[SCC-DFTB (tight binding)] hcp silver (10-10) surface [No. 194], 12.4 Å film: DOS within ~0.2 eV of EF = 0.345 states/eV per atom
[GGA-PBE] MoRuP [No. 189]: DOS within ~0.2 eV of EF = 0.971 states/eV per atom
[r²SCAN] L12 AuCu3 [Pm-3m]: DOS within ~0.2 eV of EF = 0.289 states/eV per atom, mean Fermi speed = 9.000 10⁵ m/s
[PW91] InBi [F-43m], (110) surface, 14.5 Å film (remark: doubtful): DOS within ~0.2 eV of EF = 0.049 states/eV per atom
[optB88-vdW] WHfSe4 [No. 8], two-dimensional (2D) nanosheet, 1 layer: DOS within ~0.2 eV of EF = 0.597 states/eV per atom
[GGA-PBEsol] face-centered cubic ruthenium (111) surface, 11.0 Å film: DOS within ~0.2 eV of EF = 1.277 states/eV per atom
[GGA-PBE] orthorhombic nickel germanide: DOS within ~0.2 eV of EF = 0.273 states/eV per atom
[DFT-LDA] FeB [Pnma], (001) surface, 7.9 Å film: DOS within ~0.2 eV of EF = 0.661 states/eV per atom, degree of spin polarisation around EF = -38.06 %, largest local spin magnetic moment μ_spin = 2.048 μB
[GGA-PBEsol] ordered Zr0.5Ti0.5Ge (11-20) surface [No. 187], 7.9 Å film: DOS within ~0.2 eV of EF = 0.658 states/eV per atom
[GGA-PBE] 1H-CaAlSi (11-20) surface, 4.2 Å film: DOS within ~0.2 eV of EF = 1.136 states/eV per atom
[GGA-PBEsol] NbWSi4 [No. 12]: DOS within ~0.2 eV of EF = 0.260 states/eV per atom
[GGA-PBE] GaAl2 (100) surface [No. 12], 7.0 Å film (remark: doubtful): DOS within ~0.2 eV of EF = 0.359 states/eV per atom